Calculated properties

When the reaction OH(surface) + HBr(g) → Br(surface) + H2O(g) on β-Si₃N₄(0001) (6.0 OH/nm², 6.0 NH/nm²) after Br substitution of 6.0 OH/nm² (cell area 1.50 nm²) is calculated with HSE06//r2SCAN+rVV10 (remark: not checked against measurements; the starting surface has a lower form), the mean energy change of the reaction on going from zero to this coverage is 0.37 eV and the mean reaction energy between 4.0 nm⁻² and this coverage is 0.38 eV.